GST225 (Ge2Sb2Te5) [Cm, #8], +2.4% uniaxial strain along [001] by PBEsol → d_max from Te to its first coordination shell 3.258 Å, mean strain normal to the load axis -0.372 %
ordered GeS0.5Te0.5 [Pm, #6], +1.6% biaxial strain in the (100) plane by PBE → d_max from Te to its first coordination shell 3.245 Å, out-of-plane strain normal to (100) -0.785 %
ordered Sb2Se1.5Te1.5 [C2/m, #12], at 6 GPa by PBE+D3(BJ) → d_max from Te to its first coordination shell 3.004 Å, change in cell volume -10.66 %
Ge3Sb2S3Te3 [Cm, #8], -1.5% biaxial strain in the (100) plane by r2SCAN → d_max from Te to its first coordination shell 3.353 Å, out-of-plane strain normal to (100) 0.941 %